DFT results

compound & symmetry & method & calculated density [g/cc] & energy above the lowest-energy combination of other phases [meV per atom] & cohesive energy [eV/atom] \\
\hline
BaB2S4 & Cc & DFT (PBE) & 3.07 & -34 & 4.80 \\